Calculated properties

At the HISS level, a sheet of ScSeCl (Pmmn) (3 layers) shows a computed E_gap of 2.78 eV.
According to r2SCAN, ordered In0.5Ga0.5As (P-4m2) has a computed E_gap of 0.34 eV. In experiments on In0.5Ga0.5As (alloy, F-43m), the band gap is 0.72 eV (polycrystal, 300 K, direct, n = 5e16 to 2.5e18 cm-3, photoconductivity).
At the HISS level, a (100) film of KCuO2 (about 9 Å thick, with Cs for the outermost K) shows a computed E_gap of 3.48 eV.
At the HSEsol level, the (11-20) face of AuAg4In (P3m1) (4.4 Å film) shows a computed E_gap of 0.00 eV.
According to LDA, the (1 0 0) face of Ru5Rh (C2/m) (4.7 Å film) has a computed E_gap of 0.00 eV.
At the OFR2 level, the (11-20) face of SrNiAl2 (R-3m) (10.4 Å film) shows a computed E_gap of 0.00 eV.
At the HSE06 level, the (11-20) face of Cr4AuGaC2 (P-6m2) (5.7 Å film) shows a computed E_gap of 0.00 eV.
At the HSE06 level, Ir4Ag3 (Fmmm) shows a computed E_gap of 0.00 eV.
According to r2SCAN, the (11-20) face of Cd4ZnS4Te (R3m) (4.1 Å film) has a computed E_gap of 2.59 eV.
At the HSE06 level, the (110) surface of ZrAgZn2 (Fm-3m) (9.0 Å film) shows a computed E_gap of 0.00 eV.
According to GLLB-SC, the (1 0 0) face of Rb2PtAs2 (Cmcm) (6.6 Å film) has a computed E_gap of 2.44 eV.
At the HSE06 level, the (110) surface of Y3Ru2In (P4/mmm) (9.7 Å film) shows a computed E_gap of 0.00 eV.
At the r2SCAN level, the (1 0 0) face of BaPd2InAl (P4/nmm) (4.6 Å film) shows a computed E_gap of 0.00 eV.
According to HSE06, the (1 1 1) face of Ca2Rh6B (Fm-3m) (18.7 Å film) has a computed E_gap of 0.00 eV.
According to HSE06, the (100) surface of Ta8Rh (I4/mmm) (9.7 Å film) has a computed E_gap of 0.00 eV.
According to PBEsol, the (100) surface of Au2Ag (Cmcm) (6.1 Å film) has a computed E_gap of 0.00 eV.